r²SCAN gives orthorhombic Sc3AlInN5 in Cmcm a formation energy referenced to the I4/mmm phases of Sc3In2N5 and Sc3Al2N5 of 11.33 meV/atom.